Calculated properties

Tl2GeF6 in Fm-3m, (110) surface, 9.0 Å film by r2SCAN meta-GGA -> theoretical smallest direct gap 5.286 eV
hexagonal iron germanide in P6/mmm, ruthenium-on-iron substitution (Ru_Fe), 1 in 18 by HSE12 -> average DOS within approximately ±0.4 eV of the Fermi level 0.291 states/eV per atom, spin polarization ratio near the Fermi energy 8.10 %, total spin moment m_s of the cell 43.8 μB, maximum atom-resolved spin moment 2.841 μB
Al4Ni2RhIr in R-3m, (11-20) slab, 10.4 Å film by DFT-LDA (remark: doubtful: it includes the strain energy of another functional's geometry) -> γ_surf 1.8 J/m2
SnCuZr in P-6m2, lead-on-tin substitution (Pb_Sn), 1 in 12 by DFT (PBEsol) -> substitution energy E_sub 0.9 eV
La6Rh2CoAu in R3 by DFT (PBEsol) -> average DOS within approximately ±0.4 eV of the Fermi level 0.855 states/eV per atom
fergusonite LaNbO4 in C2/c, As substituting for Nb, 1 in 4 by AM05 (remark: doubtful: it includes the strain energy of another functional's geometry) -> substitution energy E_sub 4.2 eV
IrLiF6 in R-3, (10-10) slab, 4.5 Å film by PET-OMat-S (machine-learned potential) -> γ_surf 0.1 J/m2
Al6AuPd5 in P2/m, neutral gold-on-palladium antisite (Au_Pd) (site 2 of 3), 24-atom cell, from the pure elements by HSE06 hybrid DFT (remark: doubtful: it includes the strain energy of another functional's geometry) -> formation energy E_f 1.4 eV
PtN2O2 in R-3m, palladium-on-platinum substitution (Pd_Pt), 1 in 7 by r²SCAN+rVV10 (remark: doubtful) -> c 23.70 Å
Sn5Au3Ni3La3Sb in P2, far pair by r2SCAN meta-GGA -> closest separation of the Sb atom pair 6.299 Å
Sn3Rh9Y3Si2 in P-62m, scandium-on-yttrium substitution (Sc_Y), 1 in 6 by r2SCAN meta-GGA -> lattice constant a 9.721 Å, c 3.481 Å, average of the 17 shortest interatomic distances from the doping site 3.141 Å, volumetric strain based on volume per atom -0.847 %
AuZr in P4/mmm, (110) slab, 10.7 Å film by DFT-LDA (remark: doubtful: it includes the strain energy of another functional's geometry) -> γ_surf 1.7 J/m2
TlRbCsSb in Imm2, (100) slab, 4.6 Å film by MS-B86bl -> ionization energy 1.8 eV
GaPSe4 in P-42c, sulfur-on-selenium substitution (S_Se), 1 in 32 by DFT-LDA (remark: doubtful: it includes the strain energy of another functional's geometry) -> substitution energy E_sub -0.4 eV
europium hydride bromide in P4/nmm by HISS -> theoretical band-gap energy 2.8 eV
Ni3Pt3Co, thin film exposing the (010) face, about 7 Å thick (on the ordered crystal's own axes), with Au for the outermost Pt by HSE06 hybrid DFT -> electron work function 4.7 eV